unmodified copper (111), ordered monolayer of the thiol C6H6S (R-SH → RS* + ½ H2, R = phenyl), 4.55 molecules per nm², 2 per cell by rev-vdW-DF2 (remark: without the metal adatoms that real thiolates bind) → mean number of bonds to the surface 3 per molecule, mean bond length from the molecule's S to the surface's Cu 2.40 Å
elementary step cyclo[C(CHCH)CHCHCHCHCH]* + O* -> cyclo[C(CHC)CHCHCHCHCH]* + OH* on the Mo(111) surface by harmonic transition-state theory on rev-vdW-DF2 (remark: this method missed its lab check on barriers) → log10 of the forward rate constant in s⁻¹ (200 °C, per site at unit coverages) 7.4, log10 of the forward rate constant in s⁻¹ (300 °C, per site at unit coverages) 8.5, log10 of the forward rate constant in s⁻¹ (400 °C, per site at unit coverages) 9.2, log10 of the backward rate constant in s⁻¹ (300 °C, per site at unit coverages) 9.2
CHCCHCO* fragmentation step giving CHCCH* + CO* on an Rh(111) slab by rev-vdW-DF2 (remark: this method missed its lab check) → activation barrier from the adsorbed reactant 0.69 eV, energy of the transition state relative to the gas-phase reactant -3.44 eV
β-Ga2O3 (C2/m), interstitial Ga, charge +2, spin 1/2, about Cs symmetry, nucleus: O with 3 Ga at 1.85 to 1.98 Å, 2.94 Å from the atom with the most spin, mean of 2 alike by PBEsol on HSE06 geometries (remark: this charge is never the stable one) → isotropic ¹⁷O hyperfine coupling a -81.0 MHz, axial ¹⁷O hyperfine coupling b (A∥ = a + 2b) -11.0 MHz, quadrupole coupling eQVzz/h of ¹⁷O 5.73 MHz, net spin on the atom (in its Voronoi cell) 0.078 electrons
gas-phase dissociation tBuCl → CH3CCl(CH2)CH3 + H, parent molecule: tert-butyl chloride by PBE0-D3(BJ)//ωB97X-D3(BJ) (remark: not checked against measurements) → bond dissociation energy at 0 K 4.14 eV
wurtzite GaN with Mg on 4.17% of the cation sites and Zr on 4.17% of the cation sites, stress-free, one quasi-random Ga44Mg2Zr2N48 cell by DFT (PBEsol) (remark: the same calculation in HSE06 missed its lab check) → calculated band gap (counting any defect levels) 1.91 eV
gas-phase ion-pair formation e⁻ + RhCp(NMe3) → Rh(NMe3)⁺ + Cp⁻ + e⁻ by PBE0-D3(BJ)//ωB97X-D3(BJ) (remark: not checked against measurements; a ground state's spin is unsure) → thermochemical threshold energy at 0 K 7.29 eV
[Co(HO2)(H2O)5]⁺(aq), octahedral, quartet, ligand bound by 1 O, protonated at O; ligand, in any protonation state: peroxide by ωB97M-V/SMD//B3LYP-D4 with no outer waters → Wiberg bond order from Co to the ligand's O 0.34, lowest Wiberg bond order from Co to water 0.13, highest Wiberg bond order from Co to water 0.15
RuAl (Pm-3m), step along [010] on the Al-ended (100) surface, unreconstructed, one layer high, from the vicinal (201) surface with terraces 6.0 Å wide, lowest-energy edge termination in PBEsol at midway chemical potentials, whose least coordinated atom is Al with 6 neighbours, with 0.5 more Al atoms per period than the crystal and its terraces would have by DFT (PBEsol) (remark: the same calculation in r2SCAN+rVV10 missed its lab check) → step formation energy per period (chemical potentials midway between the pure elements' limits) 973 meV, step formation energy per length (chemical potentials midway between the pure elements' limits) 326.6 meV/Å, step formation energy per period (Ru-rich, at pure Ru's chemical potential) 1280 meV, step formation energy per period (Al-rich, at pure Al's chemical potential) 665 meV
180° domain wall on (010) in polar orthorhombic (Pca21) HfO2, with the tetragonal pattern reversed and the polar layers shifted by half a cell, strained across the polar axis by 0% along a and -1.5% along b by DFT (PBEsol) (remark: not checked against measurements; a lower form on the path isn't counted) → wall energy 318 mJ/m², barrier for the whole wall to move one step (with oxygen staying in its cation tetrahedron) 558.2 mJ/m²
the gas-phase reaction Al(CH3CH(CH2)CH3)2(dmap) → Al(CH3CH(CH2)CH3)(dmap) + CH3CH(CH2)CH3, dmap: 1-dimethylamino-2-propoxide by a collision-limit estimate on PBE0-D3(BJ) with Lindemann falloff (remark: not checked against measurements) → log10 of an upper bound on the rate constant in s⁻¹ (300 °C, in 100 Pa of N2) -8.9
Cu2O(100) with 5.6 bridging OH per nm² (a model of copper's native oxide) versus methylated amorphous SiO2 (a model of SiOCH), with 2.8 Si-CH3 and 1.4 OH per nm², initial uptake of bis(ethylcyclopentadienyl)ruthenium after the inhibitor aniline (100 Pa; a layer with a one-molecule gap in each cell wherever it stays), precursor at 10 Pa by transition-state theory on r2SCAN+rVV10 (no better than guessing on published processes) (remark: this method missed its lab check on sticking probabilities; first steps on ideal surfaces, not a film's selectivity; one patch of a glass that a learned potential made; the limits are for a further step that takes 1 s or no time; the slab may have a lower form; this approach missed its lab check on selectivity; uptake on SiOCH is rough; uptake on oxidised Cu is rough) → lower limit of log10 of the uptake rate on oxidised Cu over that on SiOCH (150 °C) 1.1, upper limit of log10 of the uptake rate on oxidised Cu over that on SiOCH (150 °C) 5.0
gaseous Mg(allyl)2, name: bis(allyl)magnesium by binary-encounter-Bethe (BEB) theory on Hartree-Fock orbitals with an ωB97M-V threshold (remark: not checked against measurements) → total electron-impact ionization cross section at 50 eV 17.4 Å², total electron-impact ionization cross section at 70 eV 18.0 Å², total electron-impact ionization cross section at 100 eV 17.1 Å², total electron-impact ionization cross section at 200 eV 13.2 Å², total electron-impact ionization cross section at 500 eV 7.59 Å², total electron-impact ionization cross section at 1000 eV 4.56 Å²
MFM capacitor at V = 0 (film: Pca21 HfO2 (001), both electrodes: Al (111)), 8 cation planes thick, fcc Al strained to fit the film, abrupt single-domain model, polarization counted from cubic fluorite by PBEsol on r2SCAN+rVV10 geometries (remark: not checked against measurements; the electrode is strained by up to 7.3%) → out-of-plane electric field in the film (negative if it opposes the polarization) 0.2 MV/cm
gas-phase dissociative electron attachment e⁻ + BH2(OMe) → BH(OMe)⁻ + H by r2SCAN-D4//ωB97X-D3(BJ) (remark: not checked against measurements) → thermochemical threshold energy at 0 K 4.27 eV
the gas-phase reaction Ti(NCO)(NMe2)3 → Ti(NMe2)3 + NCO by ωB97M-V//PBE0-D3(BJ) (remark: not checked against measurements; unsure, as CCSD(T) disagrees) → bond dissociation enthalpy at 298 K 466.1 kJ/mol, Gibbs energy of reaction at 298 K and 1 bar 416 kJ/mol, Gibbs energy of reaction at 500 K and 1 bar 380 kJ/mol, Gibbs energy of reaction at 700 K and 1 bar 344 kJ/mol
wurtzite ZnO with Mg on 25% of the cation sites, with the dopants filling adjacent basal planes in turn, stress-free, Zn36Mg12O48 cell by r2SCAN+rVV10 → density 5.040 g/cm³, effective polar phonon frequency (perpendicular to c) 427 cm-1, effective polar phonon frequency (along c) 409 cm-1
α-cristobalite SiO2(101) with 4.9 Q3 silanols (single Si-OH) per nm², reaction O-H* + NiCp2 → O-Ni(C5H5)* + CpH (first ligand exchange), 1.63 nm² cell by transition-state theory on r2SCAN+rVV10 (remark: this method missed its lab check on barriers; the products lie above the transition state) → log10 of the rate constant of crossing the barrier in s⁻¹ (from the adsorbed state, 100 °C) 0.4, log10 of the rate constant of crossing the barrier in s⁻¹ (from the adsorbed state, 200 °C) 2.8, log10 of the rate constant of crossing the barrier in s⁻¹ (from the adsorbed state, 300 °C) 4.5, log10 of the rate constant of crossing the barrier in s⁻¹ (from the adsorbed state, 400 °C) 5.6
vacancy-compensated Mg-doped wurtzite GaN (Mg on 6.25% of cation sites, vacancies on 2.08% of N sites), stress-free, one quasi-random Ga45Mg3N47 cell by r2SCAN+rVV10 (remark: not checked against measurements) → longitudinal sound speed along c at open circuit 8.00 km/s
amorphous In-Ga-Zn oxide (In:Ga:Zn = 1:3:2), O atom (bonded to 1 In, 1 Ga and 1 Zn; 3.40 Å from the defect) at interstitial H (charge -1; as a hydroxyl; nearest metals Zn at 2.4 Å, Zn at 2.5 Å, Ga at 2.5 Å, Zn at 2.8 Å and In at 3.1 Å) by r2SCAN meta-GGA (remark: not checked against measurements; a learned potential made the glass; metals trap two of the electrons, and in HSE06 such forms are almost never as stable as charge +1; includes a lasting rearrangement of the glass; without the cell's charged background, about 0.2 eV higher per unit of positive charge; with the core hole its sign may differ) → initial-state O 1s binding-energy shift (relative to its element's mean in the defect-free film) -0.21 eV, initial-state O 1s binding-energy shift (relative to the same atom without the defect) -0.08 eV
an isolated pair of neutral Li and V atoms, lowest electronic state found, relative to the separate atoms by scalar-relativistic LDA (remark: not checked against measurements) → interaction energy (0.3 Å apart) 691.6 eV, interaction energy (0.35 Å apart) 472.9 eV, interaction energy (0.4 Å apart) 333.6 eV, interaction energy (0.45 Å apart) 242.6 eV, interaction energy (0.5 Å apart) 181.3 eV, interaction energy (0.6 Å apart) 108.0 eV
free pair of neutral silicon and bismuth atoms, lowest electronic state found, relative to the separate atoms by scalar-relativistic r2SCAN (remark: not checked against measurements; lacks spin-orbit coupling, which matters here) → interaction energy (1.6 Å apart) 10.68 eV, interaction energy (1.8 Å apart) 2.649 eV, interaction energy (2 Å apart) -0.936 eV, interaction energy (2.2 Å apart) -2.223 eV
gas-phase reaction YCl2(OiPr) → YCl2 + OiPr by CCSD(T)//PBE0-D3(BJ) (remark: not checked against measurements) → bond dissociation enthalpy at 298 K 505.9 kJ/mol
ferroelectric LiTaO3, aluminum at an interstitial site (Al_{i}) by r2SCAN with HSE06 band edges (remark: a lower state may be missing; the guest may have taken a host atom's site) → zero phonon line (hole capture at charge +2) 4.89 eV, relaxation energy (hole capture at charge +2) 0.81 eV, mean phonon energy (hole capture at charge +2) 88 meV, lower bound on the Huang Rhys factor (hole capture at charge +2) 9.2, classical barrier to nonradiative capture (hole capture at charge +2) 5.18 eV, emission width at 300 K (hole capture at charge +2) 0.65 eV
dimerized Si0.5Ge0.5(100)-2×1 with one H adsorbed at each end of every dimer, reaction Si-H* + ZrCl4 → Si-ZrCl3* + HCl (ligand exchange on a hydrogen-ended surface), 1.22 nm² cell by r2SCAN+rVV10 (remark: one random arrangement of the alloy) → zero-point correction to the activation barrier (from the adsorbed state) -0.06 eV, zero-point correction to the transition-state energy (relative to the separated reactants) -0.05 eV, zero-point correction to the adsorption energy before reaction 0.01 eV, zero-point correction to the reaction energy (from the separated reactants to the separated products) -0.04 eV
BN (#216), hydrogen at an interstitial site (H_{i}) by DD-RSH-CAM (remark: a further charge may be stable; not checked against measurements) → highest stable charge 1 e, lowest stable charge -1 e
gaseous Mo(allyl)2, name: bis(allyl)molybdenum by B2GP-PLYP-D3(BJ)//ωB97X-D3(BJ) (remark: a ground state's spin is unsure) → electronic energy of the quintet relative to the triplet 0.38 eV, electronic energy of the singlet relative to the triplet 0.16 eV
fragmentation SiHOCH3(a) → CH3O(a) + SiH(a) on (210)-oriented HfSi with silicon termination (axis convention b < c < a) by harmonic transition-state theory on optB88-vdW//rev-vdW-DF2 (remark: the same calculation in rev-vdW-DF2 missed its lab check on barriers) → log10 of the forward rate constant in s⁻¹ (200 °C) 9.2, log10 of the forward rate constant in s⁻¹ (300 °C) 10.0, log10 of the forward rate constant in s⁻¹ (400 °C) 10.5, log10 of the backward rate constant in s⁻¹ (300 °C, per site at unit coverages) 9.4
one S atom on free-standing pristine monolayer 1H-WS2 by r2SCAN+rVV10 (remark: r2SCAN+rVV10 missed the one such barrier measured; bonds of the sheet break open; the guest pulls one of the sheet's atoms from its place; changing places with one of the sheet's atoms may be far easier; changing places with one of the sheet's atoms is probably far easier) → energy relative to the free atom (at the transition state for passing through) 4.09 eV
1,2,4-triazole adsorbed on hydroxylated α-Al2O3(0001), with 15.3 bridging OH per nm², coverage 0.73 per nm², intact by RPBE-D3//r2SCAN+rVV10 (remark: not checked against measurements) → adsorption energy (negative if bound) -0.82 eV
amorphous InGaZnO_x (In/Ga/Zn molar ratio 2/3/1), In atom (neighbours O at 2.10, 2.15, 2.18, 2.18, 2.25 and 2.39 Å; nearest metal Ga at 3.07 Å; 4.1 Å from the defect) at an O vacancy holding one H (charge 0; as H on metal; the missing O was bonded to 1 In and 2 Ga; nearest metals In at 2.0 Å, Zn at 2.2 Å, In at 3.1 Å, Ga at 3.2 Å and Ga at 3.2 Å) by HSE06 on r2SCAN geometries (remark: not checked against measurements; a learned potential made the glass; this method's Ga and In couplings were 30 to 70% too small in two measured radicals; the isotropic part lacks core polarization; this form is never the stable one in HSE06) → isotropic ¹¹⁵In hyperfine coupling 218 MHz, principal ¹¹⁵In hyperfine value (smallest in size) 212 MHz, principal ¹¹⁵In hyperfine value (middle in size) 213 MHz, principal ¹¹⁵In hyperfine value (largest in size) 228 MHz
a-InGaZnO4 (6.9 OH/nm²), reaction aniline → NHPh* + H* (by N-H scission), 1.16 nm² cell, gas at 10 Pa by transition-state theory on rev-vdW-DF2//r2SCAN+rVV10 (remark: this method missed its lab check on sticking probabilities; one patch of a glass that a learned potential made; the product can fall back, so it assumes a further step that takes 1 s; the slab has a lower form; with estimated vibrations) → log10 of the net rate per site in s⁻¹, ignoring competing reactions (150 °C) -1.6, log10 of the net rate per site in s⁻¹, ignoring competing reactions (250 °C) -4.0, log10 of the net rate per site in s⁻¹, ignoring competing reactions (350 °C) -5.6, log10 of the net rate per site in s⁻¹, ignoring competing reactions (450 °C) -6.7